Simulation summary

r2SCAN predicts that BiAuO2 in R-3m has a conduction-band effective mass of 0.46 mₑ.
r²SCAN+rVV10 predicts that TlCaSbI6 in P312 has a m<sub>e</sub>* (∥ ab) of 0.93 mₑ and an electron effective mass m<sub>e</sub>* along the c direction of 0.47 mₑ.
r2SCAN gives tetragonal Co<sub>2</sub>FeScC in P4/mmm a free-carrier plasma frequency of 1.48 eV, a r.m.s. Fermi speed of 1.73 ×10⁵ m/s, a resistivity–mean free path product (ρλ) of 44.4 ×10⁻¹⁶ Ω m², a smallest intraband plasma frequency of 1.00 eV, an ω<sub>p</sub>,max of 1.67 eV and a resistivity × MFP along the best axis of 36.7 ×10⁻¹⁶ Ω m².
r2SCAN predicts that orthorhombic Al<sub>3</sub>AgSc<sub>2</sub> in Fmmm has a Sc 3d partial density of states at the Fermi level per eV per Sc atom of 1.11, an Ag 4d partial density of states at the Fermi level per eV per Ag atom of 0.10 and an Al 3p partial density of states at the Fermi level per eV per Al atom of 0.30.